{"formula": "a-In–Ga–Zn–O with cation ratio In:Ga:Zn = 2:1:1", "case": "Zn atom (neighbours O at 1.86, 1.87 and 1.89 Å; nearest metal Zn at 3.18 Å; 2.5 Å from the defect) at interstitial H (charge +1; as a hydroxyl; nearest metals Zn at 2.5 Å, In at 2.6 Å, In at 2.7 Å, In at 2.9 Å and In at 3.2 Å)", "xc": "r2SCAN meta-GGA", "remark": "not checked against measurements; a learned potential made the glass; without the cell's charged background, about 0.2 eV higher per unit of positive charge; with the core hole its sign may differ", "initial-state Zn 1s core-level shift (CLS) from the mean Zn binding energy in the defect-free film [eV]": 0.18, "Zn 1s binding energy shift in the initial-state approximation, relative to the same atom without the defect [eV]": 0.64}